{"formula": "In3Au3Pd2", "sg": "P-62m", "xc": "DFT-r2SCAN", "remark": "on (11−21)", "potential of zero charge in r2SCAN [V]": -0.08, "double layer's capacitance in r2SCAN [μF/cm²]": 15.9}
{"formula": "RhPd2", "sg": "P-3m1", "case": "face: (0 0 1)", "xc": "DFT-r2SCAN", "remark": "on (0001)", "potential of zero charge in r2SCAN [V]": 0.24, "double layer's capacitance in r2SCAN [μF/cm²]": 15.3}